Calculated properties

1. OH-terminated SiO₂(101) (α-cristobalite, single silanols, 4.9 OH nm⁻²), etch step (*O)3SiF + HF(g) + iPrOH(g) → (*O)2SiF2 + *OH + CH3(CH(CH3)(OH))(g) (HF breaking the Si-O back bond, with iPrOH as the proton's relay), 1.63 nm² cell: transition-state theory on r2SCAN+rVV10 (remark: this method missed its lab check on barriers; a higher saddle may lie on the way; a lower path may exist; the products lie above the transition state) log10 of the rate constant of crossing the barrier in s⁻¹ (from the adsorbed state, 25 °C) -12.1, log10 of the rate constant of crossing the barrier in s⁻¹ (from the adsorbed state, 250 °C) -1.9, log10 of the rate constant of crossing the barrier in s⁻¹ (from the adsorbed state, 600 °C) 3.6
2. (2×1)-reconstructed Si(001) slab with the remaining surface sites capped by Cl atoms, reaction Si(SiH3)4(g) → Si(SiH3)3* + SiH3* (dissociative adsorption) at the two atoms of one dimer (bare Si and bare Si), 2.36 nm² cell: transition-state theory on HSE06-D3(BJ)//r2SCAN+rVV10 (remark: r2SCAN+rVV10 missed its lab check on barriers) log10 of the rate constant of crossing the barrier in s⁻¹ (from the adsorbed state, 400 °C) 4.9, log10 of the rate constant of crossing the barrier in s⁻¹ (from the adsorbed state, 600 °C) 6.8, log10 of the rate constant of crossing the barrier in s⁻¹ (from the adsorbed state, 800 °C) 8.1, log10 of the rate constant of crossing the barrier in s⁻¹ (from the adsorbed state, 1000 °C) 8.9
3. 2×1-reconstructed silicon (001) surface passivated with hydrogen, reaction SnCl2(g) + H* → SnHCl2* (insertion in a surface bond) at a surface Ge atom next to Si, 2.36 nm² cell: transition-state theory on HSE06-D3(BJ)//r2SCAN+rVV10 with a ωB97M-V cluster correction (remark: not checked against measurements) log10 of the rate constant of crossing the barrier in s⁻¹ (from the adsorbed state, 800 °C) 5.5, log10 of the rate constant of crossing the barrier in s⁻¹ (from the adsorbed state, 1000 °C) 6.6